Formula  Space group  Case  Method  ¹⁴N nuclear quadrupole coupling constant [MHz]  Spin density integrated over the atom's Voronoi cell [electrons]
wurtzite aluminum nitride  P6<sub>3</sub>mc  Zr<sub>Al</sub>-v<sub>Al</sub>, charge -1, spin 1/2, about C1 symmetry, nucleus: N with 4 Al at 1.89 to 1.90 Å, 2.89 Å from the atom with the most spin, the lower in isotropic coupling's size of 2 such  r2SCAN on HSE06 geometries  -0.04  0.035